First-principles data

With ωB97X-D3(BJ), we obtain for gaseous Mo(OSi(OSiH3)3)Cl5 a μ_tot of 2.48 D.

Calculations on gaseous Ru(C2H4)(CO) (name: carbonyl(ethylene)ruthenium) with ωB97M-V without VV10//ωB97X-D3(BJ) (remark: a ground state's spin is unsure) yield a μ_tot of 3.75 D.

With ωB97X-D3(BJ), we obtain for gaseous AlCl2F a μ_tot of 0.42 D.

With rev-vdW-DF2, we obtain for gaseous Ru(C11H16)(acac)2 (C11H16 has SMILES CC1=CCC2CC1CC=C2C) (from the crystal with space group C2/c, 4 formula units per primitive cell) a total dipole moment μ_tot of 1.63 D, a d_avg(Ru–O) of 2.070 Å and a d_avg(Ru–C) of 2.209 Å.

Calculations on gaseous Ru(CO)4(PF3) with PBE0-D3(BJ) yield a molecular dipole of 0.19 D, a highest occupied molecular orbital (HOMO) energy of -6.98 eV, a calculated ε_LUMO − ε_HOMO of 5.42 eV, a zero-point vibrational energy of 115.7 kJ/mol, a molar entropy under standard conditions of pressure, 298 K of 514 J/(mol K) and a harmonic frequency of the strongest IR band of 2137 cm^-1.

With scalar-relativistic r2SCAN, we obtain for the Fe–Pb pair (neutral atoms, isolated) (lowest state found, positive when the dipole vector (− to +) points toward Pb) a dipole moment at a separation of 1.4 Å of 0.70 D, a dipole moment at a separation of 1.5 Å of 0.59 D, a dipole moment at a separation of 1.6 Å of 0.50 D, a dipole moment at a separation of 1.8 Å of -0.42 D, a dipole moment at a separation of 2 Å of -0.81 D and a dipole moment at a separation of 2.2 Å of -0.92 D.

Calculations on the V–Ba pair (neutral atoms, isolated) (lowest state found, positive when the dipole vector (− to +) points toward Ba) with scalar-relativistic r2SCAN yield a dipole moment at a separation of 1.3 Å of 0.39 D, a dipole moment at a separation of 1.4 Å of 0.57 D, a dipole moment at a separation of 1.5 Å of 0.64 D, a dipole moment at a separation of 1.6 Å of 0.80 D, a dipole moment at a separation of 1.8 Å of 4.84 D and a dipole moment at a separation of 2 Å of 4.69 D.

With ωB97M-V without VV10//ωB97X-D3(BJ), we obtain for gaseous MnF3 (name: manganese trifluoride) a μ_tot of 1.41 D.

With ωB97M-V without VV10//ωB97X-D3(BJ), we obtain for gaseous NiCl2(NH3) (name: amminedichloronickel) a μ_tot of 5.25 D.

With ωB97M-V without VV10//ωB97X-D3(BJ), we obtain for gaseous RhCp(NMe3) (name: (cyclopentadienyl)(trimethylamine)rhodium) a μ_tot of 4.62 D.

Calculations on gaseous Zr2(C8H14NO2)2(OiPr)6 (C8H14NO2 has SMILES COCCN=C(C)C=C(C)[O-]) (from the crystal with space group P-1, 1 formula unit per primitive cell) with rev-vdW-DF2 yield a total dipole moment μ_tot of 0.00 D, a d_avg(Zr–O) of 2.091 Å, a d_avg(Zr–N) of 2.355 Å and a mean bridged Zr-Zr distance of 3.575 Å.

Calculations on gaseous IF6 (name: iodine hexafluoride) with ωB97M-V without VV10//ωB97X-D3(BJ) yield a μ_tot of 0.00 D.

Calculations on the Ne–Cd pair (neutral atoms, isolated) (lowest state found, positive when the dipole vector (− to +) points toward Cd) with scalar-relativistic r2SCAN yield a dipole moment at a separation of 0.2 Å of -2.43 D, a dipole moment at a separation of 0.25 Å of -2.95 D, a dipole moment at a separation of 0.3 Å of -3.30 D, a dipole moment at a separation of 0.35 Å of -3.82 D, a dipole moment at a separation of 0.4 Å of -3.08 D and a dipole moment at a separation of 0.45 Å of -1.15 D.

With ωB97M-V without VV10//ωB97X-D3(BJ), we obtain for gaseous SbH3 (name: antimony trihydride) a μ_tot of 0.29 D.

Calculations on gaseous Al(OSiH2OSiH2OSiH2CH3)(CH3CH(CH3)O)(CH3) with ωB97X-D3(BJ) yield a μ_tot of 2.87 D.

Calculations on the Sb–Hf pair (neutral atoms, isolated) (lowest state found, positive when the dipole vector (− to +) points toward Hf) with scalar-relativistic r2SCAN yield a dipole moment at a separation of 0.4 Å of 2.41 D, a dipole moment at a separation of 0.45 Å of 2.68 D, a dipole moment at a separation of 0.5 Å of 5.13 D, a dipole moment at a separation of 0.6 Å of 5.70 D, a dipole moment at a separation of 0.7 Å of 4.74 D and a dipole moment at a separation of 0.8 Å of 4.00 D.

Calculations on the Be–Ti pair (neutral atoms, isolated) (lowest state found, positive when the dipole vector (− to +) points toward Ti) with scalar-relativistic r2SCAN yield a dipole moment at a separation of 2.2 Å of 1.57 D.

Calculations on gaseous RuO(OH) (name: hydroxooxoruthenium) with ωB97M-V without VV10//ωB97X-D3(BJ) (remark: a ground state's spin is unsure) yield a μ_tot of 2.31 D.

Calculations on gaseous BaF2 (name: barium difluoride) with ωB97M-V without VV10//ωB97X-D3(BJ) yield a μ_tot of 6.66 D.

With ωB97M-V without VV10//ωB97X-D3(BJ), we obtain for gaseous FeBr(CO) (name: bromo(carbonyl)iron) a μ_tot of 3.44 D.

With PBE0-D3(BJ), we obtain for gaseous [Al(NEt2)3]2 a molecular dipole of 0.43 D, a highest occupied molecular orbital (HOMO) energy of -5.50 eV, a calculated ε_LUMO − ε_HOMO of 5.24 eV, a zero-point vibrational energy of 2211.8 kJ/mol, a molar entropy under standard conditions of pressure, 298 K of 1017 J/(mol K) and a harmonic frequency of the strongest IR band of 1057 cm^-1.

Calculations on gaseous VCl3(NCO) with PBE0-D3(BJ) yield a molecular dipole of 0.17 D, a highest occupied molecular orbital (HOMO) energy of -7.94 eV, a calculated ε_LUMO − ε_HOMO of 3.19 eV, a zero-point vibrational energy of 46.3 kJ/mol, a molar entropy under standard conditions of pressure, 298 K of 415 J/(mol K) and a harmonic frequency of the strongest IR band of 2344 cm^-1.

Calculations on gaseous SiCl2(NCMe) (name: (acetonitrile)dichlorosilicon) with ωB97M-V without VV10//ωB97X-D3(BJ) yield a μ_tot of 8.64 D.

Calculations on gaseous Co(C2H4)(CO)2(NO) with PBE0-D3(BJ) yield a molecular dipole of 2.11 D, a highest occupied molecular orbital (HOMO) energy of -6.64 eV, a calculated ε_LUMO − ε_HOMO of 4.92 eV, a zero-point vibrational energy of 205.7 kJ/mol, a molar entropy under standard conditions of pressure, 298 K of 425 J/(mol K) and a harmonic frequency of the strongest IR band of 1895 cm^-1.